BaBr2·2H2O (C2/c): theory against experiment

Formation energy. Calculations give -1.698 eV/atom with MACE-MPA-0+D3(BJ) (machine-learned potential), -1.649 eV/atom with r2SCAN+D3(BJ)-ATM, -1.55 eV/atom with DFT-PBEsol, -1.547 eV/atom with DFT-HSE06 and -1.567 eV/atom with DFT-r2SCAN. In the lab it is -1365.2 kJ/mol for BaBr2(H2O)2, or -1.5721 eV/atom (formation enthalpy, 298 K).

Density. Calculations give 3.83 g/cm³ with DFT-r2SCAN and 3.767 g/cm³ with DFT-HSE06. Experiment gives 3.69 g/cm³ (293 K), 3.7 g/cm³ (298 K) and 3.85 g/cm³ (monoclinic).

Static dielectric constant. Calculations give 8.56 with DFT-r2SCAN. Experiment gives 10.95 (291 K, at 63 MHz, powder value converted to compact solid, high-frequency powder measurement).